Calculated properties

When a Ga atom (bonded to 6 O; to 5 O without the defect; 2.45 Å from the defect) at interstitial H (charge +1; as a hydroxyl; nearest metals Zn at 2.3 Å, Ga at 2.5 Å, Zn at 2.5 Å, In at 2.7 Å and Ga at 2.9 Å) in amorphous multicomponent oxide with In, Ga and Zn cations in a mole ratio of 2:1:2 is calculated with DFT (r2SCAN) (remark: such values missed their lab check; a learned potential made the glass), the quadrupole coupling C_Q of ⁷¹Ga is -12.1 MHz and the field-gradient asymmetry η is 0.71.
When N on O's site next to Zn on Ga's site in beta-Ga2O3 (space group C2/m) (charge +3, spin 1/2, on the Ga site with 4 O at a mean 1.84 Å and the O site with 3 Ga at a mean 1.91 Å, about Cs symmetry, nucleus: Ga with 6 O at 1.86 to 2.25 Å, 2.62 Å from the atom with the most spin) is calculated with hybrid DFT (HSE06) (remark: the isotropic part lacks core polarization), the isotropic ⁶⁹Ga hyperfine coupling a is 42.9 MHz and the axial ⁶⁹Ga hyperfine coupling b (A∥ = a + 2b) is 2.87 MHz.
When HCOOH* → CHOH* + O* on Ru(0001) precovered with 2.0 CH2CHCHCH2/nm² (1.02 nm² cell) is calculated with harmonic transition-state theory on optB88-vdW//rev-vdW-DF2 (remark: the same calculation in rev-vdW-DF2 missed its lab check on clean surfaces' barriers), the log10 of the forward rate constant in s⁻¹ (200 °C) is 3.6, the log10 of the forward rate constant in s⁻¹ (300 °C) is 5.1 and the log10 of the forward rate constant in s⁻¹ (400 °C) is 6.2.
We ran LAK on r2SCAN geometries on N-doped GaSb (F-43m, 5.5×10²⁰ cm⁻³, 3.12% of Sb sites substituted) (periodic array of neutral dopants, at the undoped r2SCAN+rVV10 lattice, no spin-orbit coupling) (remark: not checked against measurements; the doped cell is a semimetal; the conduction band edge is ill-defined) and found that its shift on doping of the lowest level into which the conduction band edge splits is -0.901 eV, its spectral weight of the lowest level into which the conduction band edge splits is 36 %, its shift on doping of the second-lowest level into which the conduction band edge splits is 0.122 eV, its spectral weight of the second-lowest level into which the conduction band edge splits is 47 %, its shift on doping of the third-lowest level into which the conduction band edge splits is 1.282 eV and its spectral weight of the third-lowest level into which the conduction band edge splits is 7 %.
When one additional Ar atom incorporated in an amorphous WSi2 matrix (in one cell, at the most stable site, with nearby atoms Si 2.71, Si 2.84, Si 2.91, Si 2.97, Si 3.05, Si 3.07, Si 3.14, Si 3.21, Si 3.21, Si 3.25, Si 3.31, W 3.38, W 3.44, W 3.45, W 3.49, W 3.60, W 3.70, W 3.94 Å away) is calculated with DFT (r2SCAN) (remark: a most stable site has a host atom moved to another place, and a lower one may have been missed; a learned potential made the glass), the vibrational frequency of Ar in the fixed host (lowest of three modes) is 203 cm⁻¹, the vibrational frequency of Ar in the fixed host (middle of three modes) is 231 cm⁻¹ and the vibrational frequency of Ar in the fixed host (highest of three modes) is 261 cm⁻¹.
When interstitial H near the interface of amorphous HfO2 on amorphous Al2O3 (1.1 Å into the amorphous Al2O3 from interface 1, bonded to 1 O at charge +1, bonded to 1 Al + 1 Hf at charge -1) is calculated with hybrid DFT (HSE06) (remark: one site in one model; its depth differs with its charge; this method missed its lab check), the transition level above valence band of amorphous HfO2 (+1/-1) is 3.68 eV, the transition level below conduction band of amorphous HfO2 (+1/-1) is 1.87 eV, the transition level above valence band of amorphous Al2O3 (+1/-1) is 3.79 eV and the transition level below conduction band of amorphous Al2O3 (+1/-1) is 1.65 eV.
We ran PBEsol on rescaled r2SCAN geometries on a free-standing 0.22 nm thick (100) film of TaN (space group Fm-3m) (1 atomic layer) and found that its largest atomic magnetic moment is 0.54 μB, its lowest atomic magnetic moment (negative if opposed to the largest) is -0.04 μB and its net sum of the atomic magnetic moments (per 2-atom cell) is 0.50 μB.
When the removal of one surface atom as H2O(g) on HF-adsorbed hydroxylated hexagonal La2O3(0001) (6.7 HF nm⁻², rearranged OH termination) (1.20 nm² cell) is calculated with RPBE//r2SCAN+rVV10 (remark: not checked against measurements; a rebuilt layer, which a real surface needn't reach; an upper bound), the removal energy (at the easiest site found, with any ligands taken from the surface) is 0.54 eV.
When Sr-site-substituted SrZrO3 in the perovskite structure (1 Zn per 8 f.u.) (stress-free, space group Pm, pseudocubic axes a ≤ b ≤ c) is calculated with DFT (LDA) (remark: not checked against measurements; includes local shifts around the defects), the mean polar displacement of Zr along a is 0.026 Å, the mean polar displacement of Zr along b is 0.000 Å, the mean polar displacement of Zr along c is 0.063 Å and the ionic polarization from formal charges is 15.6 μC/cm².
When interstitial Rh in α-Al2O3 (space group R-3c) (charge +2, spin 1/2, about Ci symmetry, nucleus: Al with 6 O at 1.80 to 2.10 Å, 2.86 Å from the atom with the most spin, mean of 2 alike) is calculated with r2SCAN on HSE06 geometries (remark: the isotropic part lacks core polarization), the isotropic ²⁷Al hyperfine coupling a is -3.16 MHz and the axial ²⁷Al hyperfine coupling b (A∥ = a + 2b) is 0.66 MHz.
We ran ωB97M-V/SMD//B3LYP-D4 on aqueous-phase Si–N bond scission in the SiCN cluster model Si(CH3)3-NHSiH3 by HO2⁻ without O–O cleavage in the anion (3 further explicit waters, etchant at 1 mol/L, direct path with no adduct) (remark: this method missed its lab check; ωB97M-V's Si-N barriers are far below those from measured etch rates) and found that its gas-phase electronic part of the Gibbs energy barrier at 25 °C is -17.0 kJ/mol, its continuum solvation part of the Gibbs energy barrier at 25 °C is 41.7 kJ/mol, its zero-point part of the Gibbs energy barrier at 25 °C is 1.1 kJ/mol, its thermal enthalpy part of the Gibbs energy barrier at 25 °C is -1.4 kJ/mol and its entropic (-TΔS) part of the Gibbs energy barrier at 25 °C is 57.2 kJ/mol.
When the wet-etch step in which water cleaves the Ti-O bond of TiF3-OSi(OH)3 (cluster model of Ti silicate) (3 further explicit waters, in pure water, hydrolysis) is calculated with PBE0-D3(BJ)/SMD//B3LYP-D4 (remark: this method missed its lab check; rough, as its top isn't a saddle; the metal has fewer neighbors than in many solids, so may react far more easily than its film; the metal may hold too few waters; ωB97M-V's barriers on metals are below measured ones; forms with a further bridge, which can be much lower, were left out), the Gibbs energy barrier at 25 °C (largest rise from the reactants or any minimum reached first) is 36.1 kJ/mol and the log10 of the Eyring rate per bond in s⁻¹ (25 °C, in pure water) is 6.5.
We ran LAK on r2SCAN geometries on an O atom (bonded to 3 In; to 3 In and 1 Zn without the defect; 2.59 Å from the defect) at an O vacancy (charge +2; the missing O was bonded to 1 In and 2 Zn; nearest metals Zn at 2.1 Å, Zn at 2.1 Å, In at 2.5 Å, In at 3.4 Å and Zn at 3.5 Å) in indium zinc oxide (amorphous, 1 In per 1 Zn) (remark: such values missed their lab check; a learned potential made the glass) and found that its quadrupole coupling C_Q of ¹⁷O is 5.20 MHz.
We ran DFT (r2SCAN) on interstitial H near the interface of HfO2/SiO2 on Si(110) (3.4 Å into the Si from interface 1, the upper (110) face of Si against SiO2, bonded to 2 Si at charge +1, bonded to 1 Si at charge -1) (remark: one site in one model; a metastable level in HSE06; the same calculation in HSE06 missed its lab check) and found that its transition level above valence band of Si (+1/0) is 0.57 eV.
When Si on B's site in h-BN (space group P63/mmc) (net spin 0 μB at charge +1 and 1 μB at charge 0) is calculated with hybrid DFT (HSE06) (remark: one vibration describes it poorly; from an extrapolated curve; such barriers missed their lab check, and real ones can be far lower), the classical capture barrier from the configuration-coordinate curves (electron capture at charge +1) is 0.01 eV and the Marcus capture barrier (electron capture at charge +1) is 0.00 eV.
When one impact of a neutral 15 eV Ar atom on monolayer of WS2 (incident along the normal, aimed at a point 0.1 Å from the highest W atom, on a line that passes 1.77 Å from S at the top and 1.80 Å from S at the top, slab at 0 K) is calculated with r2SCAN molecular dynamics (remark: not checked against measurements; one trajectory, not a mean), the number of the slab's bonds left broken is 0.00.